DFT results

| formula | case | functional | remark | result |
|---|---|---|---|---|
| unsupported 6-cation-layer ZrO2 (001) slab cleaved from the tetragonal P42/nmc phase | indexed on a 3.6 × 3.6 × 5.2 Å cell, with 2 × (O replaced by NH) on each face per 26 Å² cell | one-shot HSE06 on r²SCAN+rVV10 orbitals and geometries | not checked against measurements; the bare film is only metastable | reaction energy ΔE per replacement of O with NH on the pristine film, consuming NH3 and releasing H2O (negative if favourable) 1.080 eV |
| Pca2_1 Hf0.5Zr0.5O2 (011) slab in vacuum (8 cation layers) | polar axis c, Hf and Zr in alternate planes, with 1 × (O replaced by N on the positive face and O replaced by F on the negative face) per 37 Å² cell | r²SCAN on r²SCAN+rVV10 geometries | not checked against measurements; the bare film is only metastable | energy change from the bare film (per pair of charges put on the faces, taking up HF and NH3 and giving off H2O, negative if favorable) 0.059 eV |